LiH4AsCO3 [P21/c]
functional: SCAN+rVV10
remark: doubtful: it includes the strain energy of another functional's geometry
E_f: -1.0 eV/atom

Ge7Ru8Si [R3, #146]
functional: DFT (PBEsol)
E_f: -0.4 eV/atom

InSe3Sn [P-1, #2]
functional: DFT (PBEsol)
E_f: -0.4 eV/atom

SSb6Te8 [Cm, #8], 2D sheet, 1-layer-thick film
functional: r2SCAN+D3(BJ)
E_f: -0.1 eV/atom

Pd3V2S8 [P-3m1], sheet, 1 layer
functional: r2SCAN+D3(BJ)
E_f: -0.6 eV/atom

BiSiTe3 [R-3, #148]
functional: r2SCAN+D3(BJ)
E_f: -0.2 eV/atom

PdNi2B [Cmcm]
functional: HSE06 hybrid DFT
remark: doubtful: it relaxed to a cell whose proportions differ from the given one's by over 8%
E_f: -0.2 eV/atom

In6YZr5 [Immm, #71]
functional: r2SCAN+D3(BJ)-ATM
remark: doubtful: it includes the strain energy of another functional's geometry
E_f: -0.5 eV/atom

RhAg2F8 [C2/m]
functional: r2SCAN meta-GGA
remark: doubtful: it relaxed to a cell whose proportions differ from the given one's by over 8%
E_f: -1.5 eV/atom

CuNiY [Pmma, #51]
functional: optPBE-vdW
remark: doubtful: it includes the strain energy of another functional's geometry
E_f: -0.4 eV/atom

AgIrMoW [Pmma, #51]
functional: PET-OMat-S (machine-learned potential)
E_f: 0.2 eV/atom

Hf3ZrS4Te4 [Pm]
functional: mBEEF
remark: doubtful: it includes the strain energy of another functional's geometry
E_f: -1.3 eV/atom

Ge3NiPt5 [Amm2, #38]
functional: HSE06 hybrid DFT
remark: doubtful: it includes the strain energy of another functional's geometry
E_f: -0.5 eV/atom

Sc5Te3 [P6_3/mcm, #193]
functional: SOGGA
E_f: -0.9 eV/atom

Sc2Pd2Sn [R-3m]
functional: DFT (PBEsol)
E_f: -0.9 eV/atom

HfSSe3Ti [Pm, #6]
functional: DFT-LDA
remark: doubtful: it includes the strain energy of another functional's geometry
E_f: -1.3 eV/atom